| Crystal | Symmetry | System | Method | Surface energy [J/m²] |
|---|---|---|---|---|
| Gd2W4O15 | P-1 | (010) surface, ending in O over O and W | r2SCAN | 0.98 |
| SrPt2Al2 | I4/mmm | (103) surface, ending in Al over Pt | r2SCAN | 1.06 |
| hexagonal Ba5Er2Al2ZrO13 | P6_3/mmc, hexagonal | (10-10) surface, terminated by Al2O (out of Ba3Er2Al2O3), with a half-occupied layer of O, Ba3Er2O2 (out of Ba3Er2Al2O3) and 4 O beneath | r2SCAN | 1.20 |
| cubic Dy3SnC | Pm-3m, cubic | (110) surface, terminated by a half-occupied layer of Dy, with DySnC beneath | r2SCAN | 1.34 |
| InGeTe3 | P-31m | (10-11) surface, ending in Te over In | r²SCAN+rVV10 | 0.33 |
| YCu7O12 | Im-3 | (100) surface, ending in half a plane of Cu over 2 O | r2SCAN | 1.57 |
| trigonal V6C2N | P-31m, trigonal | (0001) surface, terminated by a half-occupied layer of N, with 3 V beneath | r2SCAN | 3.44 |
| tetragonal Ca4In2N | I4_1/amd, tetragonal | (103) surface, Ca2In-terminated, with Ca2InN beneath | r2SCAN | 0.90 |
| TaNbC2 | R-3m | (10-14) surface, ending in TaNbC2 over TaNbC2 | r2SCAN | 1.62 |
| monoclinic Sn2OF2 | C2/m, monoclinic | (110) surface, F-terminated, with Sn beneath | r²SCAN+rVV10 | 0.19 |
| BaAuScTe3 | P21/m | (001) surface, ending in Te over Te and Sc | r²SCAN+rVV10 | 0.42 |
| cubic CaAu5 | F-43m, cubic | (110) surface, terminated by a half-occupied layer of Au, with CaAu3 beneath | r2SCAN | 0.93 |